First-principles data

r2SCAN+rVV10 gives Rb3La2YTe6 (C2/m) a formation energy per atom of -1.71 eV per atom.
DFT (r2SCAN) predicts that La4Rh7P6 (Im-3m) has a formation energy per atom of -1.08 eV per atom.
DFT (r2SCAN) predicts that Ba4ZnN (I41/a) has a formation energy per atom of -0.30 eV per atom.
DFT (r2SCAN) gives Mg3Au2Ge (P4/mmm) a formation energy per atom of -0.42 eV per atom.
DFT (r2SCAN) predicts that Pr3Si2O8Cl (C2/c) has a formation energy per atom of -3.43 eV per atom.
r2SCAN+rVV10 predicts that CoTa2S6 (C2/m) has a formation energy per atom of -0.93 eV per atom.
DFT (r2SCAN) predicts that CrIrPt2 (P4/mmm) has a formation energy per atom of -0.24 eV per atom.
DFT (r2SCAN) predicts that Ti5Fe4Pd (P4/mmm) has a formation energy per atom of -0.28 eV per atom.
DFT (r2SCAN) gives La2Co2Al (C2/c) a formation energy per atom of -0.13 eV per atom.
r2SCAN+rVV10 predicts that UHBr2 (R3m) has a formation energy per atom of -1.37 eV per atom.
DFT (r2SCAN) gives ZnRhF7 (Imma) a formation energy per atom of -1.90 eV per atom.
DFT (r2SCAN) predicts that Sr2Rh9B6 (P6/mmm) has a formation energy per atom of -0.57 eV per atom.
DFT (r2SCAN) gives LaY2Co4Ga2 (C2/m) a formation energy per atom of -0.30 eV per atom.
DFT (r2SCAN) predicts that Y2Ag3Sn (Fmmm) has a formation energy per atom of -0.41 eV per atom.
r2SCAN+rVV10 predicts that ordered PtSe0.5S1.5 (C2/m) has a formation energy per atom of -0.43 eV per atom.
DFT (r2SCAN) gives Ba5MgAg4 (P4/mmm) a formation energy per atom of -0.19 eV per atom.
r2SCAN+rVV10 predicts that K2PrErS4 (P2/m) has a formation energy per atom of -2.16 eV per atom.
DFT (r2SCAN) predicts that Sc3MgZr4 (P-1) has a formation energy per atom of 0.05 eV per atom.
r2SCAN+rVV10 gives KTl2I3 (Immm) a formation energy per atom of -1.03 eV per atom.
DFT (r2SCAN) gives Na3Cr2PaS6 (C2/m) a formation energy per atom of -1.43 eV per atom.
r2SCAN+rVV10 predicts that InAtBr (Cm) has a formation energy per atom of -0.64 eV per atom.
DFT (r2SCAN) gives Ca2Pd4Ga5 (Fmmm) a formation energy per atom of -0.68 eV per atom.
DFT (r2SCAN) gives ZrMn6Ga2Sn4 (P6/mmm) a formation energy per atom of -0.16 eV per atom.
DFT (r2SCAN) predicts that K7SrLu2B15O30 (R32) has a formation energy per atom of -2.73 eV per atom.